First-principles data

formula & space group & system & theory & remark & result & measured \\
\hline
monoclinic NaLaW2O8 & C2, #5 & neutral tungsten monovacancy (site 1 of 2), cell size N_atoms = 24 & HSE06@PBE & doubtful & calculated widest band gap in the vicinity of the Fermi level 2.207 eV & undoped NaLaW2O8 (I41/a): optical gap = 4.07 eV (powder, UV absorption spectroscopy) \\
tetragonal SrCaGaTaO6 & I-4, #82 & - & SevenNet-0 (machine-learned potential) & - & atomic volume 12 Å³/atom & - \\
rhombohedral HfTi3C3N & R3m, #160 & niobium-on-titanium substitution (site 2 of 3), 1/12 substitution & DFT (PBEsol) & - & unit-cell edge length a 3.098 angstrom; c lattice constant 30.09 angstrom; mean dopant–neighbour distance over the 6 closest atoms 2.197 angstrom; relative change in volume per atom 0.675 % & - \\
orthorhombic NbMoN2 & Pmm2, #25 & tantalum-on-niobium substitution, 1/8 substitution & r2SCAN meta-GGA & - & density of states within about 0.4 eV of the Fermi energy 0.384 states/eV per atom & - \\
hcp Mg & P63/mmc, #194 & substitutional silver, 6.25% Ag-doped & WC & - & density of states within about 0.4 eV of the Fermi energy 0.388 states/eV per atom & - \\
LiScS2 & R-3m & O substituting for S, 1 in 26 & MACE-MPA-0 (machine-learned potential) & - & energy of substitution -2.2 eV & - \\
orthorhombic ordered Ge1.5Si1.5N4 & Imm2, #44 & neutral nitrogen monovacancy (site 3 of 4), cell size N_atoms = 28 & DFT (PBE) & doubtful & total spin moment ms of the cell 0.374 μ_B; largest atomic spin magnetic moment 0.065 μ_B & - \\
rock-salt NbC & Fm-3m & - & DFT (PBE) & doubtful & density of states within about 0.4 eV of the Fermi energy 0.375 states/eV per atom & - \\
InBeN & Cmce & - & DFT (PBE) & - & density of states within about 0.4 eV of the Fermi energy 0.096 states/eV per atom & - \\
HfNbC2 & P4/mmm & neutral Nb-on-Hf antisite, 32-atom cell & DFT (PBEsol) & - & avg. 1NN radial relaxation around the defect (+ outward, − inward) -0.019 angstrom; maximum change in position of a host atom 0.020 angstrom & - \\
tetragonal LiCu3 & I4/mmm, #139 & neutral copper monovacancy (site 2 of 2), 32-atom supercell, Li-rich conditions & DFT (PBEsol) & - & E_f 1.0 eV & - \\
Bi2InSb3Te9 & Cm & - & PBE+D3(BJ) & - & atomic volume 32 Å³/atom & - \\